First-principles data

Formula & Symmetry & System & Method & Remark & On-site force constant of C (softest direction) [eV/Å²] & On-site force constant of C (intermediate direction) [eV/Å²] & On-site force constant of C (stiffest direction) [eV/Å²] \\
\hline
alpha-aluminum oxide & #167 & $\mathrm{C_{O}}$ center, charge state 0, 2 unpaired spins & HSE06 hybrid DFT & - & 6.8 & 16.3 & 30.2 \\
wurtzite AlN & P63mc & C on N's site, charge +5, C relaxed off the site, like an interstitial beside a vacancy & HSE06 hybrid DFT & the force constants are rough & 4.0 & 6.6 & 103 \\